First-principles data

formula & system & method & remark & result \\
\hline
Cl/NbSi2(10-12) (adatom, Si-terminated surface, preadsorbed O at 13.7 nm⁻²) & supercell area of 1.53 nm² & rev-vdW-DF2 & this method missed its lab check on clean surfaces; the surface itself rearranges; the layer rearranges into a lower form than its reference; the layer has a lower arrangement that the search missed; may include a further rebuilding of the surface & E_ads (negative if bound) -4.36 eV \\
HBr precursor or reactant on an unpassivated α-Al2O3(1-102) surface & molecular adsorption, coverage 0.82 nm⁻² & rev-vdW-DF2//r2SCAN+rVV10 & not checked against measurements; at best metastable, as a reacted form is lower in r2SCAN+rVV10 & adsorption energy E_ads (negative = exothermic) -0.51 eV \\
Mo(CO)6 adsorbed on bare β-Si3N4(0001) & coverage 0.67 per nm², intact & r2SCAN+rVV10 & not checked against measurements; the surface is metastable, as it has a lower form; at best metastable, as a reacted form is lower in r2SCAN+rVV10 & adsorption energy E_ads (negative = exothermic) -5.17 eV \\
CH2NH adsorbed on Al/Cu-terminated η2-CuAl(001) (axes b < c < a) & - & optB88-vdW//rev-vdW-DF2 & the same calculation in rev-vdW-DF2 missed its lab check & E_ads (negative if bound) -2.29 eV; reaction energy to form it from the gases CH4, NH3 and H2 0.05 eV \\
SiHCl3* on Mo3Si(110) (Si-terminated) with 5.9 I per nm² pre-adsorbed & supercell area of 1.35 nm² & optB88-vdW//rev-vdW-DF2 & the same calculation in rev-vdW-DF2 missed its lab check on clean surfaces & E_ads (negative if bound) -0.41 eV \\
Al(CH3CH(CH2)CH3)3 adsorbed on Al/Sc-terminated Al3Sc(111) precovered with 2.5 CH3CH(CH2)CH3 per nm² & supercell area of 2.03 nm² & rev-vdW-DF2 & this method missed its lab check on clean surfaces & E_ads (negative if bound) -1.19 eV; adsorption energy penalty vs. the clean surface (positive = weaker binding) 0.37 eV \\
SiHCl3 adsorbed on Si-terminated tetragonal MoSi2(112) precovered with 14.5 F per nm² & 1.24 nm² cell & r2SCAN+rVV10//rev-vdW-DF2 & the same calculation in rev-vdW-DF2 missed its lab check on clean surfaces; the surface itself rearranges; the layer has a lower arrangement that the search missed; may include a further rebuilding of the surface & E_ads (negative if bound) -0.47 eV; adsorption energy penalty vs. the clean surface (positive = weaker binding) -0.06 eV \\
Cl adsorbed at the Ni termination of δ-Ni2Si(100) (b < a < c axis convention) in the presence of 5.7 pre-adsorbed SiCl per nm² & supercell area of 1.05 nm² & RPBE//rev-vdW-DF2 & the same calculation in rev-vdW-DF2 missed its lab check on clean surfaces; the layer rearranges into a higher form than its reference, and a lower one may exist & E_ads (negative if bound) -2.73 eV; adsorption energy penalty vs. the clean surface (positive = weaker binding) 0.35 eV \\